HSE06 gives PNO in Cc ((001) plane strained biaxially by +3%) a calculated band gap of 6.61 eV. HSE06+D3 predicts that Li<sub>2</sub>HfCl<sub>6</sub> (lithium hafnium chloride) in R-3 (uniaxial strain ε = -1% along [11-20]) has a calculated band gap of 5.55 eV.